DFT results

compound, symmetry, system, functional, remark, theoretical VBM–CBM gap [eV], measured
ordered ZnS0.5Se0.5, R3m, -, HSE06, -, 2.63, -
ordered Sc0.2Ga0.4Al0.4N, R3m, -0.5% (0001) biaxial strain, HSE12, -, 4.26, -
Al2B4N3P3, C222, +1.5% uniaxial strain parallel to [100], PBEsol, -, 0.22, -
In2AlN3, P3m1, -3% biaxial (0001) strain at constant perpendicular cell length, PBEsol+D3(BJ), -, 0.33, -
sodium metaniobate, P4mm, -, HSE06, -, 3.14, NaNbO3 (Pbcm): band gap = 3.48 eV
Ta6CN5, Amm2, -, r2SCAN+SOC, -, 0.00, -
ZnPbAs2, I-42d, under an applied pressure of 2 GPa, HSE06, -, 0.00, -
BeMgSnSiP4, I-4, -, HISS, -, 2.13, -
Rb2PbZn2S4, C2/m, -, RS-DDH, -, 2.72, -
BaLuO2Cl, P4mm, -, HSE06, -, 4.72, -
SrLi6F8, R-3, -, HSE06, -, 9.81, -
Mg3MoP4, Pmn21, +0.5% uniaxial strain parallel to [100], B1WC, -, 1.42, -
AgLiZnTe2, P3m1, cell parameters taken from NaLiZnTe2, MVS, -, 1.76, -
MnPd5, P-62m, -, r2SCAN+rVV10, not the ground state, 0.00, -
chalcopyrite AuInTe2, -, cell parameters taken from AgInTe2, HSE06, -, 0.00, -
ordered MgSi0.5Ge0.5P2, I-4, -, HSE06, -, 2.12, -
Sc3InN4, I4/mmm, -, LDA, -, 0.54, -
calcium wolframate, I41/a, -, HSE06, -, 5.71, -
Nb4B2SnSb, P-6m2, -, HISS, -, 0.00, -
Sc2SiTe, R-3m, -1% (10-10) biaxial strain, v2-sregTM, -, 0.00, -
GeTe2, P3121, -, B1WC, -, 0.85, "GeTe2 (amorphous): optical gap = 0.85 eV (film, as-deposited by vacuum evaporation, Tauc plot)"
GaScIn2N4, Cm, -, r2SCAN+rVV10, -, 1.57, -
SnSi5C6, P3m1, -0.8% biaxial strain in the (0001) plane, GFN1-xTB (tight binding), -, 1.76, -
V4Al3, I4/mmm, -, rSCAN, -, 0.00, -